Computed values

[PBEsol ΔSCF on r2SCAN+rVV10 geometries] a-Al₂O₃ (7.2 OH/nm²), C atom (bonded to H, O and 2 C) of intact adsorbed iPrOH, surface coverage 0.90 nm⁻² (remark: one small patch, and a learned potential made the glass; the surface is metastable, as it has a lower form): carbon 1s ionisation energy referred to the adsorbate-free surface's vacuum level after calibration against a single measured line = 292.50 eV
[r2SCAN ΔSCF on r2SCAN+rVV10 geometries] InGaZnO₄ (amorphous, bare surface), C atom (in C2H5; bonded to 2 H and C, and to In of the surface) of reacted ZnEt2 (split into C2H5Zn (on O) and C2H5 (on In)), surface coverage 0.86 nm⁻² (remark: its lab check passed, but had no case like this; one small patch, and a learned potential made the glass; other products may be lower): carbon 1s ionisation energy referred to the adsorbate-free surface's vacuum level after calibration against a single measured line = 289.81 eV
[r2SCAN ΔSCF on r2SCAN+rVV10 geometries] bare Mo(110), C atom (bonded to 3 H and C; one of 2 alike) of intact adsorbed iPrOH, coverage 0.89 per nm² (remark: the hole is probably overscreened in this small cell): Fermi-referenced C 1s XPS binding energy calibrated to a single measured peak = 285.56 eV
[PBEsol ΔSCF on r2SCAN+rVV10 geometries] a-SiO₂ (4.1 OH/nm²), C atom (in C16H41HfN4; bonded to 3 H and C; C-C 1.52 Å) of reacted Hf(NEt2)4 (turned into C16H41HfN4 (with H from the slab, on O)), surface coverage 0.34 nm⁻² (remark: its lab check passed, but had no case like this; one small patch, and a learned potential made the glass; the surface is metastable, as it has a lower form; other products may be lower): carbon 1s ionisation energy referred to the adsorbate-free surface's vacuum level after calibration against a single measured line = 289.16 eV
[PBEsol ΔSCF on r2SCAN+rVV10 geometries] hydroxylated monoclinic HfO2(-111), with 2.3 terminal OH and 2.3 bridging OH per nm², C atom (bonded to 2 H, C and Zn) of intact adsorbed ZnEt2, coverage 0.76 per nm² (remark: its lab check passed, but had no case like this): carbon 1s ionisation energy referred to the adsorbate-free surface's vacuum level after calibration against a single measured line = 288.49 eV
[r2SCAN ΔSCF on r2SCAN+rVV10 geometries] bare RuAl(110), C atom (bonded to 3 H and Si; one of 2 alike) of intact adsorbed SiMe2Cl2, coverage 1.00 per nm² (remark: its lab check passed, but had no case like this; at best metastable, as a reacted form is lower; the hole is probably overscreened in this small cell): Fermi-referenced C 1s XPS binding energy calibrated to a single measured peak = 285.04 eV
[PBEsol ΔSCF on r2SCAN+rVV10 geometries] Cl-terminated Si(100)-(2×1) (one Cl per dimer atom), C atom (bonded to H, C and N; one of 2 alike) of intact adsorbed imidazole, surface coverage 0.85 nm⁻² (remark: a bond of the surface opens; less sure, as electrons probably drifted into a level that the hole pulls down): carbon 1s ionisation energy referred to the adsorbate-free surface's vacuum level after calibration against a single measured line = 291.72 eV
[r2SCAN ΔSCF on r2SCAN+rVV10 geometries] Ru(0001) with a quarter monolayer of atomic oxygen adsorbed at hcp hollows in a (2×2) arrangement, C atom (bonded to 2 H and 2 C; one of 2 alike) of intact adsorbed Ru(EtCp)2, surface coverage 0.99 nm⁻² (remark: its lab check passed, but had no case like this): Fermi-referenced C 1s XPS binding energy calibrated to a single measured peak = 284.91 eV